First-principles data

Within r2SCAN+rVV10, Cr(CO)₆ on Si₀.₅Ge₀.₅(100)-(2×1):H, one H on every dimer atom (adsorbed as the whole molecule, 0.82 per square nanometre) (remark: not checked against measurements; one random arrangement of the alloy) is found to have an Ead (negative values indicate attraction to the surface) of -0.41 eV.
GaMe3 adsorbed on amorphous HfO2 with 6.7 OH per nm² (adsorbed as the whole molecule, 0.84 per square nanometre) was studied in RPA+rSE@PBEsol//r2SCAN+rVV10 (remark: not checked against measurements; one small patch, and a learned potential made the glass), where its Ead (negative values indicate attraction to the surface) equals -1.09 eV.
Hf(NEt2)4 adsorbed on Mo(110), with half a layer of O in threefold hollows (2×1) (coverage 0.55 per nm², intact) was studied in vdW-DF2 (remark: not checked against measurements; at best metastable, as a reacted form is lower in r2SCAN+rVV10), where its Ead (negative values indicate attraction to the surface) equals -1.09 eV.
Within HSE06-D3//r2SCAN+rVV10, C₂H₄ on a fluorinated rutile TiO₂(110) slab with 5.2 terminal and 5.2 bridging F per square nanometre (adsorbed as the whole molecule, 0.87 per square nanometre) (remark: not checked against measurements; depends on the slab's thickness; the surface is metastable, as it has a lower form) is found to have an Ead (negative values indicate attraction to the surface) of -0.29 eV.
CH₄ on the 2×1 reconstructed Si(100) surface terminated by one H per dimer atom (adsorbed as the whole molecule, 0.85 per square nanometre) was studied in r2SCAN+rVV10 (remark: not checked against measurements), where its Ead (negative values indicate attraction to the surface) equals -0.12 eV.
Within ωB97M-V//r2SCAN+rVV10, PH₃/β-Si₃N₄(0001) with 6.0 F nm⁻² and 6.0 NH nm⁻² (adsorbed as the whole molecule, 0.67 per square nanometre) (remark: not checked against measurements) is found to have an Ead (negative values indicate attraction to the surface) of -0.32 eV.
Within HSE06-D3//r2SCAN+rVV10, 1-methoxy-2-methyl-2-propanol adsorbed on hydroxylated α-Al2O3(0001), with 15.3 bridging OH per nm² (coverage 0.73 per nm², intact) (remark: not checked against measurements) is found to have an Ead (negative values indicate attraction to the surface) of -1.03 eV.
Sn(NMe2)4 adsorbed on amorphous SiO2 with 4.1 OH per nm² (coverage 0.69 per nm², intact) was studied in ωB97M-V//r2SCAN+rVV10 (remark: the same calculation in r2SCAN+rVV10 missed its lab check; one small patch, and a learned potential made the glass; the surface is metastable, as it has a lower form; at best metastable, as a reacted form is lower in r2SCAN+rVV10), where its Ead (negative values indicate attraction to the surface) equals -1.48 eV.
Within r2SCAN+rVV10//rev-vdW-DF2, Al/Rh-terminated RhAl(110) with adsorbed CH₃CH₂CH₂CH₃ (remark: the same calculation in rev-vdW-DF2 missed its lab check) is found to have an adsorption energy, with more negative values meaning stronger binding of -0.60 eV and a ΔE_form (ref. CH₄(g) and H₂(g)) of 1.61 eV.
Within rev-vdW-DF2, Ru(chd)(CO)3 adsorbed on Ru/Si-terminated CsCl-type RuSi(110) precovered with 12.9 Si per nm² (1.7 nm² cell, chd: 1,3-cyclohexadiene) (remark: this method missed its lab check on clean surfaces) is found to have an adsorption energy, with more negative values meaning stronger binding of -0.72 eV and a change in E_ads with respect to the pristine surface (positive = less strongly bound) of -0.09 eV.
Within r2SCAN+rVV10//rev-vdW-DF2, CH3F adsorbed on Ni-terminated δ-Ni2Si(100) (axes b < a < c) (remark: the same calculation in rev-vdW-DF2 missed its lab check) is found to have an adsorption energy, with more negative values meaning stronger binding of -0.50 eV and a formation energy taking CH₄(g), HF(g) and H₂(g) as reference states of 0.70 eV.
atomic Cl adsorbed on bare wurtzite ZnO(10-10) (adsorbate loading of 0.75 per nm²) was studied in RPBE-D3//r2SCAN+rVV10 (remark: not checked against measurements; a self-trapped state could be lower; the gap nearly closes, so it's sensitive to the cell and method), where its Ead (negative values indicate attraction to the surface) equals -2.08 eV and its E_ads (vs. ½ Cl₂) equals -0.78 eV.